{"compound": "ferroelectric Pca21-phase ZrO₂ with uncompensated V_O (3.12% of O sites)", "system": "(001) film at +2% biaxial strain, Zr32O62 cell, single domain, axis 1 the long one and 3 along the polarization as counted from fluorite", "method": "DFT (r2SCAN)", "remark": "not checked against measurements", "elastic constant C11 [GPa]": 237, "elastic constant C22 [GPa]": 342, "elastic constant C33 [GPa]": 310, "elastic constant C23 [GPa]": 99, "elastic constant C13 [GPa]": 62, "elastic constant C12 [GPa]": 71}
{"compound": "wurtzite GaN with Mg on 2.08% of the cation sites and O on 2.08% of the anion sites", "system": "stress-free, one quasi-random Ga47MgN47O cell, single domain", "method": "r2SCAN+rVV10", "remark": "not checked against measurements", "elastic constant C11 [GPa]": 358, "elastic constant C12 [GPa]": 136, "elastic constant C13 [GPa]": 98, "elastic constant C33 [GPa]": 394, "elastic constant C44 [GPa]": 95}
{"compound": "polar orthorhombic (Pca21) ZrO2 with Al on 6.25% of the cation sites, Ge on 3.12% of the cation sites and compensating vacancies on 1.56% of the O sites", "system": "stress-free, one quasi-random Zr29Al2GeO63 cell, single domain, axis 1 the long one and 3 along the polarization as counted from fluorite", "method": "r2SCAN+rVV10", "remark": "not checked against measurements; the polar phase is strongly distorted", "elastic constant C11 [GPa]": 299, "elastic constant C22 [GPa]": 385, "elastic constant C33 [GPa]": 396, "elastic constant C23 [GPa]": 137, "elastic constant C13 [GPa]": 97, "elastic constant C12 [GPa]": 123}
{"compound": "polar orthorhombic (Pca21) ZrO2 with Ce on 6.25% of the cation sites, with the dopants filling adjacent cation planes in turn, normal to the polar phase's c axis", "system": "stress-free, Zr30Ce2O64 cell, single domain, axis 1 the long one and 3 along the polarization as counted from fluorite", "method": "r2SCAN+rVV10", "remark": "not checked against measurements", "elastic constant C11 [GPa]": 362, "elastic constant C22 [GPa]": 381, "elastic constant C33 [GPa]": 366, "elastic constant C23 [GPa]": 127, "elastic constant C13 [GPa]": 110, "elastic constant C12 [GPa]": 146}
{"compound": "Ce-doped wurtzite Zn₀.₆₇Mg₀.₃₃O with Ce on 2.08% of cation sites and charge-compensating vacancies on 2.08% of cation sites", "system": "stress-free, one quasi-random Zn30Mg16CeO48 cell, single domain", "method": "DFT-PBEsol", "remark": "not checked against measurements", "elastic constant C11 [GPa]": 179, "elastic constant C12 [GPa]": 103, "elastic constant C13 [GPa]": 91, "elastic constant C33 [GPa]": 180, "elastic constant C44 [GPa]": 37}
{"compound": "polar orthorhombic (Pca21) ZrO2 with Se on 6.25% of the anion sites", "system": "stress-free, Zr32O60Se4 cell, single domain, axis 1 the long one and 3 along the polarization as counted from fluorite", "method": "r2SCAN+rVV10", "remark": "not checked against measurements", "elastic constant C11 [GPa]": 358, "elastic constant C22 [GPa]": 354, "elastic constant C33 [GPa]": 283, "elastic constant C23 [GPa]": 111, "elastic constant C13 [GPa]": 105, "elastic constant C12 [GPa]": 143}
{"compound": "ZrO₂ (polar orthorhombic Pca2₁) doped with Lu on 6.25% of the cation sublattice and charge-balanced by vacancies on 1.56% of O sites", "system": "(001) film at 0% biaxial strain, one quasi-random Zr30Lu2O63 cell, single domain, axis 1 the long one and 3 along the polarization as counted from fluorite", "method": "r2SCAN+rVV10", "remark": "not checked against measurements", "elastic constant C11 [GPa]": 362, "elastic constant C22 [GPa]": 377, "elastic constant C33 [GPa]": 373, "elastic constant C23 [GPa]": 127, "elastic constant C13 [GPa]": 113, "elastic constant C12 [GPa]": 147}
{"compound": "Zr-doped o-HfO₂ (Pca2₁) at 75% of the cation sites, with the dopants layered in successive adjacent cation planes perpendicular to a", "system": "stress-free, Zr24Hf8O64 cell, single domain, axis 1 the long one and 3 along the polarization as counted from fluorite", "method": "DFT (r2SCAN)", "remark": "not checked against measurements", "elastic constant C11 [GPa]": 365, "elastic constant C22 [GPa]": 395, "elastic constant C33 [GPa]": 387, "elastic constant C23 [GPa]": 128, "elastic constant C13 [GPa]": 105, "elastic constant C12 [GPa]": 140}
{"compound": "polar orthorhombic (Pca21) HfO2 with Sc on 6.25% of the cation sites and compensating vacancies on 1.56% of the O sites", "system": "(001) film at -2% biaxial strain, one quasi-random Hf30Sc2O63 cell, single domain, axis 1 the long one and 3 along the polarization as counted from fluorite", "method": "r2SCAN+rVV10", "remark": "not checked against measurements", "elastic constant C11 [GPa]": 462, "elastic constant C22 [GPa]": 417, "elastic constant C33 [GPa]": 439, "elastic constant C23 [GPa]": 155, "elastic constant C13 [GPa]": 145, "elastic constant C12 [GPa]": 205}
{"compound": "wz-AlN:Ga,Gd with 12.5% Ga and 12.5% Gd as percentages of all cation sites", "system": "stress-free, one quasi-random Al36Ga6Gd6N48 cell, single domain", "method": "DFT (LDA)", "remark": "not checked against measurements", "elastic constant C11 [GPa]": 316, "elastic constant C12 [GPa]": 137, "elastic constant C13 [GPa]": 121, "elastic constant C33 [GPa]": 304, "elastic constant C44 [GPa]": 88}
{"compound": "wurtzite Ga0.75Sc0.25N with compensating vacancies on 2.08% of the cation sites and compensating vacancies on 2.08% of the N sites", "system": "stress-free, one quasi-random Ga35Sc12N47 cell, single domain", "method": "hybrid DFT (HSE06)", "remark": "not checked against measurements", "elastic constant C11 [GPa]": 276, "elastic constant C12 [GPa]": 126, "elastic constant C13 [GPa]": 101, "elastic constant C33 [GPa]": 256, "elastic constant C44 [GPa]": 76}
{"compound": "polar orthorhombic (Pca21) Hf₀.₅Zr₀.₅O₂ with Ta on 3.12% of the cation sites and N on 1.56% of the anion sites", "system": "stress-free, one quasi-random Zr16Hf15TaO63N cell, single domain, axis 1 the long one and 3 along the polarization as counted from fluorite", "method": "r2SCAN+rVV10", "remark": "not checked against measurements", "elastic constant C11 [GPa]": 392, "elastic constant C22 [GPa]": 406, "elastic constant C33 [GPa]": 396, "elastic constant C23 [GPa]": 132, "elastic constant C13 [GPa]": 115, "elastic constant C12 [GPa]": 151}
{"compound": "polar orthorhombic (Pca21) ZrO2 with Si on 3.12% of the cation sites and uncompensated vacancies on 1.56% of the O sites", "system": "stress-free, one quasi-random Zr31SiO63 cell, single domain, axis 1 the long one and 3 along the polarization as counted from fluorite", "method": "DFT (r2SCAN)", "remark": "not checked against measurements", "elastic constant C11 [GPa]": 328, "elastic constant C22 [GPa]": 364, "elastic constant C33 [GPa]": 361, "elastic constant C23 [GPa]": 120, "elastic constant C13 [GPa]": 95, "elastic constant C12 [GPa]": 123}
{"compound": "wurtzite Al₀.₇₅Sc₀.₂₅N with oxygen substituted on 6.25% of anion sites and a compensating cation-vacancy concentration of 2.08% of cation sites", "system": "stress-free, one quasi-random Al35Sc12N45O3 cell, single domain", "method": "hybrid DFT (HSE06)", "remark": "not checked against measurements", "elastic constant C11 [GPa]": 319, "elastic constant C12 [GPa]": 144, "elastic constant C13 [GPa]": 121, "elastic constant C33 [GPa]": 250, "elastic constant C44 [GPa]": 102}
{"compound": "Hf-doped wurtzite AlN with Hf on 6.25% of cation sites and charge-compensating vacancies on 2.08% of cation sites", "system": "(0001) film at +1% biaxial strain, one quasi-random Al44Hf3N48 cell, single domain", "method": "r2SCAN+rVV10", "remark": "not checked against measurements", "elastic constant C11 [GPa]": 354, "elastic constant C12 [GPa]": 126, "elastic constant C13 [GPa]": 109, "elastic constant C33 [GPa]": 297, "elastic constant C44 [GPa]": 116}
{"compound": "wz-AlN:Zn,Zr with 8.33% Zn and 8.33% Zr as percentages of all cation sites", "system": "(0001) film at +2% biaxial strain, one quasi-random Al40Zn4Zr4N48 cell, single domain", "method": "DFT-PBEsol", "remark": "not checked against measurements", "elastic constant C11 [GPa]": 309, "elastic constant C12 [GPa]": 117, "elastic constant C13 [GPa]": 112, "elastic constant C33 [GPa]": 243, "elastic constant C44 [GPa]": 104}
{"compound": "wz-AlN:Zn,Si with 16.7% Zn and 16.7% Si as percentages of all cation sites", "system": "stress-free, one quasi-random Al32Zn8Si8N48 cell, single domain", "method": "DFT (r2SCAN)", "remark": "not checked against measurements", "elastic constant C11 [GPa]": 384, "elastic constant C12 [GPa]": 134, "elastic constant C13 [GPa]": 104, "elastic constant C33 [GPa]": 387, "elastic constant C44 [GPa]": 111}
{"compound": "polar o-phase of HfO₂ (Pca2₁)", "system": "(111) film at 0% biaxial strain, single domain, axis 1 the long one and 3 along the polarization as counted from fluorite", "method": "r2SCAN+rVV10", "remark": "not checked against measurements", "elastic constant C11 [GPa]": 414, "elastic constant C22 [GPa]": 420, "elastic constant C33 [GPa]": 408, "elastic constant C23 [GPa]": 135, "elastic constant C13 [GPa]": 121, "elastic constant C12 [GPa]": 160}
{"compound": "polar orthorhombic (Pca21) ZrO2 with Ce on 3.12% of the cation sites", "system": "stress-free, one quasi-random Zr31CeO64 cell, single domain, axis 1 the long one and 3 along the polarization as counted from fluorite", "method": "DFT-PBEsol", "remark": "not checked against measurements", "elastic constant C11 [GPa]": 360, "elastic constant C22 [GPa]": 373, "elastic constant C33 [GPa]": 360, "elastic constant C23 [GPa]": 126, "elastic constant C13 [GPa]": 113, "elastic constant C12 [GPa]": 146}
{"compound": "wurtzite Al₀.₆₇Sc₀.₃₃N with 8.33% La on the cation sublattice", "system": "(0001) film at +3% biaxial strain, one quasi-random Al28Sc16La4N48 cell, single domain", "method": "DFT (LDA)", "remark": "not checked against measurements", "elastic constant C11 [GPa]": 235, "elastic constant C12 [GPa]": 132, "elastic constant C13 [GPa]": 131, "elastic constant C33 [GPa]": 156, "elastic constant C44 [GPa]": 97}
{"compound": "wurtzite GaN doped with Sc (33.3% of all cation sites), with the dopants restricted to alternating c-planes", "system": "stress-free, Ga32Sc16N48 cell, single domain", "method": "DFT (LDA)", "remark": "not checked against measurements", "elastic constant C11 [GPa]": 292, "elastic constant C12 [GPa]": 135, "elastic constant C13 [GPa]": 125, "elastic constant C33 [GPa]": 262, "elastic constant C44 [GPa]": 65}
{"compound": "wurtzite AlN with 25% Nd on the cation sublattice", "system": "stress-free, one quasi-random Al36Nd12N48 cell, single domain", "method": "DFT-PBEsol", "remark": "not checked against measurements", "elastic constant C11 [GPa]": 247, "elastic constant C12 [GPa]": 118, "elastic constant C13 [GPa]": 105, "elastic constant C33 [GPa]": 256, "elastic constant C44 [GPa]": 67}
{"compound": "wurtzite ZnO with 16.7% Mg on the cation sublattice", "system": "(0001) film at +1% biaxial strain, one quasi-random Zn40Mg8O48 cell, single domain", "method": "r2SCAN+rVV10", "remark": "not checked against measurements", "elastic constant C11 [GPa]": 206, "elastic constant C12 [GPa]": 124, "elastic constant C13 [GPa]": 111, "elastic constant C33 [GPa]": 188, "elastic constant C44 [GPa]": 42}
{"compound": "wurtzite AlN with 16.7% B on the cation sublattice", "system": "(0001) film at -1% biaxial strain, one quasi-random Al40B8N48 cell, single domain", "method": "DFT (LDA)", "remark": "not checked against measurements", "elastic constant C11 [GPa]": 453, "elastic constant C12 [GPa]": 169, "elastic constant C13 [GPa]": 125, "elastic constant C33 [GPa]": 423, "elastic constant C44 [GPa]": 124}